First-principles data

formula  space group  functional  volume-specific absorption cross-section σ_abs/V of a small sphere in H₂O (400–700 nm) [μm²/μm³]  volume-specific absorption cross-section σ_abs/V of a small sphere in H₂O (700–1350 nm) [μm²/μm³]
SrPd5Sn3  Cmcm  r²SCAN  26  5.2
Ga₃Ir₂Y₂  C2/m  r²SCAN  16  6.0